Simulation summary

PBE run on Rb2FCl (Pma2, orthorhombic), -1% [100] uniaxial strain finished: average electron effective mass = 0.49 mₑ
GLLB-SC run on Zn3SeTe2 (P63mc, hexagonal) finished: average electron effective mass = 0.11 mₑ
PBEsol+D3(BJ) run on ordered AlP0.25As0.75 (Pmm2, orthorhombic), (001) biaxial strain, ε = -2.4% finished: average electron effective mass = 0.30 mₑ
r2SCAN run on TiO2 (titania) (Fm-3m, cubic), keeping the HfO2 lattice finished: average electron effective mass = 1.05 mₑ [experimental value: unstrained TiO2 (anatase, I41/amd): electron mass 1 m_e (single crystal)]